Calculated properties

crystal & symmetry & system & theory & energy of a vacancy of O in a face [eV] \\
\hline
orthorhombic CaTiO3 & Pnma & element: O, face: (0 0 1) & r²SCAN+U & 5.81 \\
Sr2V3O9 & Cc, monoclinic & - & r²SCAN+U & 3.06 \\
LiU3O8 & Amm2, orthorhombic & - & DFT-r2SCAN & 3.98 \\
Ca2VO4 & P21/c, monoclinic & element: O & r²SCAN+U & 4.79 \\
SrFe2Sb2O8 & P21/c, monoclinic & element: O, u: Fe 4 & r²SCAN+U with 4 eV on Fe & 1.45 \\
strontium metaniobate & P21/c, monoclinic & - & DFT-r2SCAN & 5.68 \\
CsFe(SO4)2 & P-3, trigonal & - & r²SCAN+U & 2.81 \\
Sr3SnO4 & Pmn21, orthorhombic & - & DFT-r2SCAN & 4.90 \\
olivine-type Cd2GeO4 & Pnma & - & DFT-r2SCAN & 2.83 \\
NbV3O8 & Amm2 & element: O & r²SCAN+U & 2.76 \\
AgV2O6 & P-1, triclinic & - & r²SCAN+U & -0.43 \\
HfTi2O6 & C2/m & - & DFT-r2SCAN & 5.85 \\
BaBi2O6 & P-31m, trigonal & element: O, face: (0 0 1) & DFT-r2SCAN & 0.93 \\
zircon-type YAsO4 & I41/amd & - & DFT-r2SCAN & 2.15 \\
Mg3VO4 & P2/c, monoclinic & - & r²SCAN+U & 6.18 \\
orthorhombic lithium manganese(III) oxide & - & - & r²SCAN+U & 4.01 \\
spinel MnRh2O4 & - & element: O, face: (1 0 0) & r²SCAN+U & 2.92 \\
orthorhombic ErVO3 & - & - & r²SCAN+U & 5.25 \\
Sc3MoO6 & R-3, rhombohedral & - & r²SCAN+U & 5.07 \\
Ca4MnO5 & R-3m, rhombohedral & element: O & r²SCAN+U & 5.63 \\
HfV3O9 & P21/c & element: O & r²SCAN+U & 2.98 \\
ZnMnGe2O6 & C2/c, monoclinic & element: O, face: (1 1 0) & r²SCAN+U & 3.24 \\
ZnV3O8 & Iba2, orthorhombic & - & DFT-r2SCAN & 4.11 \\
double perovskite Sr2NiUO6 & - & - & r²SCAN+U & 2.86 \\
HgCdO2 & C2/m & - & DFT-r2SCAN & 1.66 \\
Li2CoW2O8 & P-1, triclinic & - & r²SCAN+U & 4.51 \\
zircon-type gadolinium vanadate & - & - & r²SCAN+U & 4.69 \\
CaLaGa3O7 & Cmm2, orthorhombic & - & DFT-r2SCAN & 3.22 \\
Mg2MnWO6 & P-1, triclinic & element: O & r²SCAN+U & 4.70 \\
orthorhombic scandium tungstate & - & - & DFT-r2SCAN & 4.64 \\
johannsenite (CaMnSi2O6) & - & - & r²SCAN+U & 5.46 \\
calcite-type VBO3 & R-3c & element: O, u: V 4 & r²SCAN+U with 4 eV on V & 3.66 \\